Calculated properties

Crystal & Symmetry & Case & Functional & Remark & Result \\
\hline
Ge(110) with a single hydrogen atom chemisorbed on each first-layer germanium atom & - & etch step (*Ge)(*GeH)GeCl2 → the surface without it + GeCl2(g) (GeCl2 leaving; once the site has reacted with 1 HCl), 1.36 nm² cell & rev-vdW-DF2//r2SCAN+rVV10 & r2SCAN+rVV10 missed its lab check on desorption & energy change on reaction to the separated products 0.41 eV; E$_{des}$ of the gaseous product 0.44 eV \\
α-cristobalite SiO$_{2}$(101) surface with 4.9 single silanol groups per nm² & - & O atom (in C9H21O3Ti; bonded to C and Ti; one of 3 alike) of the adsorbed product of the step O-SiMe3* + Ti(OiPr)4 → O-Ti(OiPr)3* + SiMe3(OiPr) (earlier: SiMe3(NMe2) binds at O-H and loses NMe2 as HNMe2), coverage 0.61 per nm² & HSE06 ΔSCF on r2SCAN+rVV10 geometries & its lab check passed, but had no case like this; the product may have lower forms & O 1s core ionization energy (relative to the vacuum level of the surface with no adsorbate, calibrated using one experimental peak) 537.11 eV; binding energy offset of the oxygen 1s photoemission peak from the substrate's own peak -0.84 eV \\
corundum (aluminum oxide) & - & $\mathrm{Mg_{Al}}$–$\mathrm{Mg_{Al}}$ complex, charge 0, spin 1, about Ci symmetry, nucleus: O with 3 Al at 1.82 to 1.94 Å and 1 Mg at 1.94 Å, 2.86 Å from the atom with the most spin, mean of 2 alike & r2SCAN on HSE06 geometries & - & nuclear quadrupole coupling constant of ¹⁷O 2.51 MHz; N↑ − N↓ in the atom's Voronoi cell 0.039 electrons \\
Cu(111) (clean surface) & - & C atom (bonded to 3 H and C; one of 2 alike) of intact adsorbed HNEt2, coverage 1.14 per nm² & r2SCAN ΔSCF on r2SCAN+rVV10 geometries & not checked against measurements; the hole is probably overscreened in this small cell & core-level C 1s binding-energy shift (relative to C bonded to 3 H and C in gaseous HNEt2, after adding the adsorbate-free surface's work function) -0.73 eV; final-state (screening) part of the C 1s shift (relative to C bonded to 3 H and C in gaseous HNEt2, after adding the adsorbate-free surface's work function) -2.12 eV \\
O/Ru(10$\bar{1}$0) penetration TS & - & the most weakly bound atom of an adsorbed layer of 4.3 O atoms/nm² (3 per cell), with the others left on the surface, between its most stable site up to 2.15 Å deep and that 2.15 to 4.3 Å deep & rev-vdW-DF2 & - & vertical offset of O above the highest atoms of the clean substrate -3.39 Å; O–Ru NN distance 1.88 Å; nearest-neighbor O–O distance between this atom and the rest of the layer 4.98 Å; net Bader charge of O -0.93 e \\
4H-silicon carbide & P6$_{3}$mc, no. 186 & $\mathrm{Si_{C}}$–$\mathrm{Si_{C}}$ complex, 4H polytype, charge +1, spin 1/2, on the hexagonal site of C and the hexagonal site of C, about Cs symmetry, nucleus: Si with 4 C at 1.85 to 1.90 Å, 3.72 Å from the atom with the most spin, mean of 2 alike & HSE06 & the isotropic part lacks core polarization & weakest principal silicon-29 hyperfine coupling -3.89 MHz; ²⁹Si principal hyperfine coupling constant (intermediate in magnitude) -4.19 MHz; ²⁹Si principal hyperfine coupling constant of largest magnitude -7.07 MHz \\
a single Co adatom on Al(111) under 1.5% of biaxial compression & - & - & RPBE & not checked against measurements; the adatom is metastable, as it's lower once it enters or rearranges the surface; functionals disagree on its spin & hopping barrier along the easiest diffusion direction 0.053 eV \\
IGZO (InGaZnO$_{4}$) & P2/m, no. 10 & $\mathrm{Si_{Ga}}$–$\mathrm{V_{Ga}}$ complex, with its cations ordered, net spin 1 μB at charge -1 and 0 μB at charge -2, in a metastable form at charge -1 & r2SCAN & one charge is never the lowest (negative U); such energies were too low in their lab check & E$_{em}$ for electron capture at q = -1 (vertical, if radiative) 0.53 eV; vertical optical transition energy for electron ionization at q = -2 1.47 eV; photon energy of vertical emission on hole capture at charge -2, if radiative 0.32 eV; vertical valence-band-to-defect transition energy, initial charge -1 1.26 eV \\
hydroxylated anatase TiO$_{2}$(001) surface (4.7 terminal OH/nm²) & - & surface Ti atom (bonded to 5 O, and to N of the adsorbate; 1.6 Å below the adsorbate-free surface's top heavy atom; one of 2 alike) beside intact adsorbed N2H4, coverage 0.78 per nm² & r2SCAN+rVV10 & the real surface's full reconstruction is left out & shortest Ti–O bond length 1.83 Å; longest Ti–O bond length 1.97 Å; substrate–adsorbate bond distance d(Ti–N) 2.39 Å \\
m-hafnia & - & $\mathrm{S_{O}}$–$\mathrm{Cu_{i}}$ complex, charge 0, spin 1/2, on the O site with 3 Hf at a mean 2.08 Å, about C1 symmetry, nucleus: Hf with 7 O at 2.03 to 2.29 Å, 4.4 Å from the atom with the most spin & HSE06 & this charge is never the stable one & N↑ − N↓ in the atom's Voronoi cell 0.018 electrons; atomic s spin population ρ$_{s}$ (PAW sphere) 0.001 electrons; PAW-sphere p spin population of the atom 0.001 electrons; d-orbital spin population in the atom's PAW sphere 0.017 electrons \\
Pt & Fm-3m & solute Co on the (111) surface, unreconstructed, with the B step (close-packed, with a triangular microfacet), on the vicinal (332) surface with terraces 12.8 Å wide, one Co per 8.3 Å of step, with Co in place of a step-edge Pt atom & PBEsol & - & height relative to the unrelaxed step edge -0.24 Å; lateral position relative to the bulk-terminated step edge (lower-terrace side positive) -0.28 Å; nearest Co–Pt separation 2.45 Å \\
Si(100)-(2×1), with one NH2 and one H on each dimer, and every NH2 on the same side of the row & - & band of the symmetric C-H stretch of CH3 bonded to N (3 modes per cell) at the reacting site after the step N-H* + Hf(NEtMe)4 → N-Hf(NEtMe)3* + HNEtMe, 1.2 nm² cell & rev-vdW-DF2 & the product may have lower forms & harmonic band position averaged over modes with intensities as weights 2844 cm^-1 \\
nickel monoaluminide (NiAl) & Pm$\bar{3}$m, no. 221 & ruthenium atoms randomly occupying nickel lattice sites, 2.8 per 100 lattice sites, or 6% of the Ni sites & LDA on PBEsol geometries & - & N(E$_{F}$) 0.42 states/(eV atom) \\
chlorine-passivated germanium (001) surface with 2×1 periodicity & - & neutral S atom on Ge's site, 1.28 nm² cell & HSE06-D3(BJ)//r2SCAN+rVV10 & r2SCAN+rVV10 missed its lab check; includes a rearrangement of the surface; other bonds change too & surface-layer segregation energy, referenced to the ninth layer, negative if favourable -1.37 eV \\
nitrided GeO$_{2}$/Ge(001) & - & Ge dangling bond (backed by three Ge) with added F (charge 0; 0.7 Å into the Ge from the interface; nearest its centre are F at 0.9 Å, Ge at 0.9 Å and Ge at 2.6 Å) in a stack & PBEsol on HSE06 geometries & atoms' shifts narrowly missed their lab check; one small model of the interface & defect-induced initial-state Ge 2p core-level shift for one atom 4.1 Å from the defect center 0.01 eV; defect-induced initial-state Ge 2p core-level shift for one atom 4.2 Å from the defect center 0.00 eV; initial-state ΔBE(Ge 2p) due to the defect (avg. of 2 atoms, 4.5 Å from defect center) -0.01 eV; defect-induced initial-state Ge 2p core-level shift for one atom 4.6 Å from the defect center 0.02 eV; defect-induced initial-state Ge 2p core-level shift for one atom 4.7 Å from the defect center 0.03 eV \\
HfO$_{2}$/SiO$_{2}$/Si(110) & - & O atom (bonded to 1 Si at 1.63 Å and 2 Hf at 2.10 to 2.40 Å; 2.3 Å from the defect's centre; 0.3 Å into the amorphous HfO2 from the SiO2/HfO2 interface nearest the channel's upper face) at an O vacancy (charge 0; 0.9 Å into the amorphous HfO2 from the SiO2/HfO2 interface nearest the channel's upper face) in a stack & HSE06 ΔSCF & atoms' shifts narrowly missed their lab check; one small model of the interface & ΔBE (O 1s, same atom, with defect minus without) 0.35 eV \\